1. gallium zinc oxide (amorphous, 5 Ga per 1 Zn), Zn atom (bonded to 4 O at 1.97 to 2.10 Å), defect-free, quenched sample 2: LAK on r2SCAN geometries (remark: such values missed their lab check; a learned potential made the glass) C_Q (e²qQ/h) of ⁶⁷Zn 17.0 MHz
2. amorphous InGaZnO_x (In/Ga/Zn molar ratio 1/3/2), O atom (bonded to 1 In and 2 Ga; 3.95 Å from the defect) at an O vacancy holding two H (charge 0; as two H on metals; the missing O was bonded to 2 In and 1 Ga; nearest metals In at 1.8 Å, Ga at 1.8 Å, In at 2.3 Å, Ga at 3.1 Å and Ga at 3.2 Å): LAK on r2SCAN geometries (remark: such values missed their lab check; a learned potential made the glass) ¹⁷O NMR quadrupolar coupling parameter C_Q 4.94 MHz
3. the reaction C2H5* + O* → C2H4* + OH* on Ni(111): r2SCAN+rVV10//rev-vdW-DF2 (remark: the same calculation in rev-vdW-DF2 missed its lab check) reaction barrier referenced to the separately adsorbed reactants 0.93 eV
4. BH₂ coadsorbed with acac on Rh(111) (acac preadsorbed at 1.3 nm⁻²), 1.57 nm² cell, acac: acetylacetonate: RPBE//rev-vdW-DF2 (remark: the same calculation in rev-vdW-DF2 missed its lab check on clean surfaces; a bond is so stretched that an adsorbate may be little more than its pieces) formation energy w.r.t. BH₃(g) + H₂(g) -1.79 eV
5. TiO₂:Bi,F (rutile, 1 Bi_Ti + 1 F_O in 8 f.u.), lowest arrangement found, stress-free, space group Cm, the ideal rutile cell's axes a ≤ b: LDA (remark: the same calculation in r2SCAN+rVV10 missed its lab check; undoped rutile TiO2 comes out much too soft) ω_soft (E ∥ a) 213 1/cm, b-axis soft-mode frequency 213 1/cm, wavenumber of the soft transverse optical phonon polarised along c 188 1/cm, soft-mode fraction of the ionic dielectric constant along a 0.43, relative weight of the soft mode in the phonon part of the permittivity (E ∥ b) 0.43, soft-mode fraction of the ionic dielectric constant along c 0.21
6. Al₃Nb in I4/mmm, tetragonal, 0.2 at.% excess Al, D022 structure: r2SCAN + dilute-defect thermodynamics (remark: this method missed its lab check on diffusion in compounds; a lower path may exist) effective activation energy for Nb-vacancy-mediated diffusion in the basal plane at 300 °C (formation + migration) 4.62 eV, effective E_a of diffusion by the divacancy mechanism at 300 °C, basal plane, sum of formation and migration energies 5.12 eV
7. a-Si₃N₄ slab terminated by NH₂ (4.3 nm⁻²) and NH (4.3 nm⁻²), reaction C2H3O2* + H* → AcOH at a full inhibitor layer of acetic acid (bound by AcOH + NH2* → C2H3O2* + NH3; 4.3 per nm²), 1.16 nm² cell: transition-state theory on ωB97M-V//r2SCAN+rVV10 (remark: r2SCAN+rVV10 missed its lab check on layers' densities and losses; a higher saddle may lie on the way; its edge-sharing tetrahedra may be unusually reactive; one patch of a glass that a learned potential made; the saddle may be that of another motion; the slab has a lower form) forward activation energy from the Arrhenius equation at 250 °C 2.20 eV, log10 of the forward rate constant in s⁻¹ at 250 °C -8.7, log10 of the rate constant of the reverse reaction in s⁻¹ at 250 °C 11.1
8. α-cristobalite SiO2(101) with 4.9 single silanols per nm², band of the O-H stretch of hydrogen-bonded OH bonded to Si (the higher in wavenumber of 2 such; one mode per cell) at the reacting site after the step O-H* + SiMe2(NMe2)2 → O-SiMe2(NMe2)* + HNMe2, 1.6 nm² cell: rev-vdW-DF2 (remark: such values missed their lab check in r2SCAN+rVV10; the product may have lower forms) harmonic wavenumber 3381 1/cm
9. B-Ta₂O₅, interstitial Al atom: DD-RSH-CAM (remark: a lower state may be missing; this method missed its lab check on levels) ZPL (h⁺ capture at q = +2) 4.84 eV, relaxation energy E_rel (hole capture, initial charge +2) 1.04 eV, avg. phonon energy (h⁺ capture at q = +2) 87 meV, Huang–Rhys factor S (lower bound, hole capture, q = +2) 12.0, classical hole capture barrier (q = +2) 3.48 eV, free-to-bound emission peak (radiative hole capture, initial q = +2) 3.80 eV
10. NiSi in Pnma, orthorhombic, randomly placed interstitial H atoms, 6.2 per 100 lattice sites, atoms at rest, averaged over directions: LDA + Kubo-Greenwood on PBEsol geometries (remark: not checked against measurements; the extrapolation to zero broadening is over 20% unsure; may be somewhat high, as the method gives the perfect crystal a resistivity too) residual resistivity ρ_0 4.4 μΩ cm, residual resistivity per unit defect concentration 0.70 μΩ cm per % of sites
11. Si(111) terminated with one H per outermost Si atom, etch step H(g) → H (on the site's own Si), with the surface's Si-Si (the named bond) parted, which frees SiH2(OH)2 (the first reaction of H• near the Si-Si back bond of (*Si)SiH(OH)2), 1.15 nm² cell: r2SCAN+rVV10 (remark: its electronic state is in doubt) new Si–H bond length in the product 1.48 Å
12. a shorted capacitor of polar (Pca21) Hf0.5Zr0.5O2 (001) between Mo(110) electrodes, 8 cation planes thick, ordered alloy, bcc Mo strained to fit the film, abrupt single-domain model, polarization counted from cubic fluorite, with 1/6 O removed for each outermost cation at its top interface, polarized toward the top interface, planes counted from the interface that the polarization points away from: r2SCAN+rVV10 (remark: not checked against measurements) Fermi-level density of states of cation layer 7 0.0095 per eV per cation, Fermi-level density of states of cation layer 8 0.19 per eV per cation
13. Zr₂Si in I4/mcm, tetragonal: PBEsol + Boltzmann transport (remark: the same calculation in r2SCAN missed its lab check) ρ_a(373 K), phonon-limited 37.9 μΩ cm, c-axis phonon-limited resistivity at 373 K 15.2 μΩ cm, direction-averaged phonon-limited resistivity at 373 K 25.3 μΩ cm
14. hydrogen interstitial (H_i) in a-In-Ga-Zn-O with In:Ga:Zn = 4:2:3, 168-atom sample no. 5, Fermi level at the conduction band minimum, against ½H2: DD-PBE0 (remark: a learned potential made the glass; not checked against measurements) formation energy E^f[X^q] of the lowest-energy site, q = +1 -0.98 eV, lowest formation energy over sites at charge -1, considering only hydride configurations at -1 0.53 eV
15. gaseous RhH(CO)3, name: tricarbonylhydridorhodium: ωB97X-D3(BJ) Hirshfeld charge of the rhodium atom 0.11 e, Hirshfeld charge of the hydrogen atom -0.10 e, minimum Hirshfeld charge on a single CO ligand -0.02 e, highest Hirshfeld charge on any carbonyl ligand 0.01 e
16. HfO₂ in Pca2₁, orthorhombic, La substituting for Hf, in the growth that favours it most, with chemical potentials relative to the elements of -8.14 eV for La and -9.15 eV for Hf: r2SCAN with HSE06 band edges (remark: not checked against measurements) energy of formation for net charge +1 with the electron chemical potential at the VBM 2.99 eV, energy of formation for net charge -1 with the electron chemical potential at the VBM 3.84 eV, E_form (E_F at midgap) 0.80 eV
17. ordered Hf₀.₅Zr₀.₅O₂ in P2₁, monoclinic, In substituting for Zr, an ordered alloy: r2SCAN with HSE06 band edges (remark: the carriers may be the host's own; a charge may not be stable; this method missed its lab check) q_max (stable charge states) 1 e
18. the gas-phase dissociative ionization e⁻ + FeCp(NH2) → FeCp + NH2⁺ + 2 e⁻: r2SCAN-D4//ωB97X-D3(BJ) (remark: not checked against measurements; a ground state's spin is unsure) reaction threshold energy from thermochemistry at 0 K 14.61 eV
19. RuAl in Pm-3m, Ag migration by the vacancy mechanism, on Ru's site, paired with a vacancy of Ru: optB86b-vdW on r2SCAN geometries (remark: not checked against measurements) vacancy–solute binding energy, positive for attraction 0.19 eV
20. TiN in Fm3̄m, cubic, cleavage on the (111) plane, cut between atomic planes 1.22 Å apart, with N outermost on one side and Ti on the other: r2SCAN (remark: r2SCAN probably overstates the clean faces' magnetism) decohesion stress at 1.05 Å opening without atomic relaxation 58.5 GPa, decohesion stress at 1.4 Å opening without atomic relaxation 39.3 GPa, decohesion stress at 1.9 Å opening without atomic relaxation 19.6 GPa, decohesion stress at 2.6 Å opening without atomic relaxation 7.77 GPa, decohesion stress at 3.6 Å opening without atomic relaxation 2.23 GPa
21. zinc-blende InP in F-43m, Ir on In's site, net spin 0 μB at charge +2 and 1 μB at charge +1: HSE06 + one-dimensional multiphonon theory (remark: such values missed their lab check badly, and real capture can be far faster) σ_p(T = 300 K) for direct multiphonon capture of a hole at a defect of charge +1 1.2e-15 cm², σ_p(T = 150 K) for direct multiphonon capture of a hole at a defect of charge +1 4.1e-16 cm², σ_p(T = 450 K) for direct multiphonon capture of a hole at a defect of charge +1 1.8e-15 cm², nonradiative hole capture coefficient at 300 K, direct multiphonon emission, for a centre initially in charge state +1 1.7e-08 cm³/s, apparent activation energy E_σ for hole capture at charge +1, from the cross-section near 300 K 0.03 eV
22. (100) surface of β-ZrF₄, reaction Zr* + 4 F* + 3 Hhfac(g) → Zr vacancy + ZrF(hfac)3(g) + 3 HF(g) at a top Zr atom (originally bonded to 6 F), 1.54 nm² cell: r2SCAN+rVV10 (remark: this method missed its lab check on which materials etch) overall reaction energy per atom removed 2.94 eV
23. corundum-type Ga₂O₃, Fe substituting for Ga: DD-RSH-CAM (remark: a charge may not be stable; this method missed its lab check on levels) zero-phonon line for electron capture in charge state +1 4.63 eV, Franck-Condon shift d_FC for capture of an electron by a center of charge +1 1.54 eV, avg. phonon energy (e⁻ capture at q = +1) 52 meV, lower bound to the Huang-Rhys S factor for electron capture at a centre in charge state +1 29.7, classical barrier for nonradiative electron capture in the +1 charge state 1.56 eV, emission peak energy for radiative electron capture in charge state +1 3.10 eV
24. tetragonal (P42/nmc) ZrO2 with In on 6.25% of the cation sites and compensating vacancies on 1.56% of the O sites, stress-free, one quasi-random Zr30In2O63 cell: LDA (remark: the same calculation in r2SCAN+rVV10 missed its lab check) mean static dielectric constant at fixed strain 39.3, smallest eigenvalue of the static ε_r tensor at zero strain change 21.2, intermediate principal value of the clamped static dielectric tensor 47.9, highest principal component of the static clamped-strain permittivity 48.9